Simulation summary

According to r2SCAN meta-GGA, an In atom (bonded to 5 O; 2.59 Å from the defect) at interstitial H (charge +1; as a hydroxyl; nearest metals Zn at 2.5 Å, Ga at 2.5 Å, In at 2.6 Å, In at 3.4 Å and In at 3.4 Å) in a-InGaZnO4 (remark: not checked against measurements; a learned potential made the glass; without the cell's charged background, about 0.2 eV higher per unit of positive charge; with the core hole its sign may differ) has an initial-state In 1s core-level binding energy shift relative to the In average in the defect-free film of 0.18 eV and an initial-state indium 1s core-electron binding energy minus that of the same atom without the defect of 0.51 eV.